First-principles data

r2SCAN meta-GGA run on GaSb (F-43m), in uniaxial strain normal to (111), lateral lattice held finished: tensile stress (true) at 18% extension = 9.33 GPa
DFT (PBEsol) run on Ru (P63/mmc), ordered alloy with Ta on 1 of 16 Ru sites, neutral Ru15Ta cell of symmetry P-6m2, in tension along [0001], other stresses relaxed finished: tensile stress (true) at 12.5% extension = 41.7 GPa, tensile stress (true) at 15% extension = 40.5 GPa
RPBE run on zinc(II) sulfide (ZnS) (F-43m, #216), in tension along [100], other stresses relaxed finished: tensile stress (true) at 30% extension = 19.7 GPa
DFT (PBEsol) run on SiC (F-43m), in uniaxial strain normal to (100), lateral lattice held (remark: past the first instability in r2SCAN) finished: tensile stress (true) at 33% extension = 88.1 GPa, tensile stress (true) at 36% extension = 88.2 GPa, tensile stress (true) at 39% extension = 86.2 GPa
RPBE run on niobium disilicide (NbSi2) (P6222, #180), C40 structure, in tension along [2-1-10], other stresses relaxed finished: tensile stress (true) at 15% extension = 25.9 GPa, tensile stress (true) at 17.5% extension = 26.6 GPa, tensile stress (true) at 20% extension = 26.5 GPa, tensile stress (true) at 22.5% extension = 25.6 GPa
r2SCAN meta-GGA run on gallium(III) nitride (GaN) (P63mc, #186), ordered alloy with germanium at a site fraction x = 1/8 on the gallium sublattice, wurtzite structure, neutral Ga7GeN8 cell of symmetry P3m1, in tension along [0001], other stresses relaxed (remark: run without spin, though a magnetic state lies lower at the highest stress) finished: tensile stress (true) at 1% extension = 2.82 GPa, tensile stress (true) at 2.5% extension = 7.06 GPa, tensile stress (true) at 5% extension = 13.8 GPa, tensile stress (true) at 7.5% extension = 19.7 GPa, tensile stress (true) at 10% extension = 24.2 GPa, tensile stress (true) at 11.2% extension = 26.0 GPa
r2SCAN meta-GGA run on indium(III) phosphide (InP) (F-43m, #216), ordered alloy with boron at a site fraction x = 1/8 on the indium sublattice, neutral In7BP8 cell of symmetry F-43m, in tension along [111], other stresses relaxed (remark: the structure may change to another form before the highest stress) finished: tensile stress (true) at 5.3% extension = 2.83 GPa, tensile stress (true) at 7.8% extension = 4.38 GPa, tensile stress (true) at 10.3% extension = 6.22 GPa, tensile stress (true) at 12.8% extension = 7.85 GPa, tensile stress (true) at 15.3% extension = 9.22 GPa, tensile stress (true) at 17.8% extension = 10.3 GPa
r2SCAN+rVV10 run on WS2 (P63/mmc), 2H polytype, in tension along [0001], other stresses relaxed finished: tensile stress (true) at 1% extension = 0.46 GPa, tensile stress (true) at 2.5% extension = 0.96 GPa, tensile stress (true) at 5% extension = 1.49 GPa, tensile stress (true) at 7.5% extension = 1.75 GPa, tensile stress (true) at 8.8% extension = 1.79 GPa, tensile stress (true) at 10% extension = 1.81 GPa
RPBE run on InAs (F-43m), under a constant hydrostatic pressure of 8 GPa, in tension along [100], other stresses relaxed, stress and strain counted from the hydrostatic state (remark: past the first instability in r2SCAN) finished: tensile stress (true) at 20% extension = 11.8 GPa, tensile stress (true) at 22.5% extension = 13.0 GPa, tensile stress (true) at 25% extension = 13.7 GPa, tensile stress (true) at 27.5% extension = 14.0 GPa, tensile stress (true) at 30% extension = 13.7 GPa
RPBE run on molybdenum (Mo) (Im-3m, #229), ordered alloy with calcium at a site fraction x = 1/16 on the molybdenum sublattice, neutral Mo15Ca cell of symmetry Pm-3m, in tension along [100], other stresses relaxed finished: tensile stress (true) at 13.8% extension = 21.7 GPa, tensile stress (true) at 15% extension = 21.1 GPa
DFT (PBEsol) run on nickel trialuminide (NiAl3) (Pnma, #62), cementite-type structure, axes c < a < b, in tension along [100], other stresses relaxed finished: tensile stress (true) at 15% extension = 11.7 GPa
RPBE run on aluminium arsenide (AlAs) (F-43m, #216), in tension along [221], other stresses relaxed finished: tensile stress (true) at 15% extension = 11.7 GPa, tensile stress (true) at 17.5% extension = 12.3 GPa, tensile stress (true) at 19% extension = 12.4 GPa, tensile stress (true) at 20% extension = 12.3 GPa, tensile stress (true) at 21.2% extension = 12.0 GPa, tensile stress (true) at 22.5% extension = 11.5 GPa
DFT (PBEsol) run on niobium monophosphide (NbP) (I41md, #109), NbAs-type structure, in tension along [001], other stresses relaxed finished: tensile stress (true) at 30% extension = 36.4 GPa, tensile stress (true) at 32.5% extension = 37.2 GPa, tensile stress (true) at 35% extension = 37.3 GPa, tensile stress (true) at 37.5% extension = 36.6 GPa, tensile stress (true) at 40% extension = 30.8 GPa
r2SCAN meta-GGA run on wolfram (W) (Im-3m, #229), ordered alloy with rhenium at a site fraction x = 1/16 on the tungsten sublattice, neutral W15Re cell of symmetry Pm-3m, in tension along [100], other stresses relaxed finished: tensile stress (true) at 1% extension = 4.09 GPa, tensile stress (true) at 2.5% extension = 9.81 GPa, tensile stress (true) at 5% extension = 18.4 GPa, tensile stress (true) at 7.5% extension = 25.1 GPa, tensile stress (true) at 10% extension = 29.2 GPa, tensile stress (true) at 12.5% extension = 30.9 GPa
DFT (PBEsol) run on cadmium(II) selenide (CdSe) (F-43m, #216), in tension along [100], other stresses relaxed finished: tensile stress (true) at 1% extension = 0.26 GPa, tensile stress (true) at 2.5% extension = 0.67 GPa, tensile stress (true) at 5% extension = 1.44 GPa, tensile stress (true) at 7.5% extension = 2.32 GPa, tensile stress (true) at 10% extension = 3.29 GPa, tensile stress (true) at 12.5% extension = 4.35 GPa
RPBE run on AlN (P63mc), ordered alloy with B on 1 of 4 Al sites, wurtzite structure, neutral Al3BN4 cell of symmetry Cm, B fills whole (0001) planes, in tension along [0001], other stresses relaxed (remark: the cell distorts with no load, and only one orientation of that was followed; B has broken a bond, so the cell is no longer wurtzite) finished: tensile stress (true) at 15% extension = 46.2 GPa, tensile stress (true) at 16.3% extension = 46.7 GPa, tensile stress (true) at 17.5% extension = 46.3 GPa, tensile stress (true) at 18.8% extension = 45.1 GPa, tensile stress (true) at 20% extension = 42.4 GPa
r2SCAN meta-GGA run on SiO2 (P41212), α-cristobalite structure, in tension along [110], other stresses relaxed (remark: the structure may change to another form before the highest stress; past the first instability in r2SCAN) finished: tensile stress (true) at 52.5% extension = 67.2 GPa, tensile stress (true) at 53.8% extension = 68.0 GPa
DFT (PBEsol) run on yttrium(III) oxide (Y2O3) (Ia-3, #206), bixbyite-type structure, in tension along [100], other stresses relaxed finished: tensile stress (true) at 15% extension = 27.1 GPa, tensile stress (true) at 17.5% extension = 31.8 GPa